First-principles data

We ran r2SCAN meta-GGA on Bi2 S6 V3 (space group No. 193) and found that its distance between the nearest vanadium and sulfur atoms is 2.35 Å and its distance between the nearest bismuth and sulfur atoms is 2.82 Å.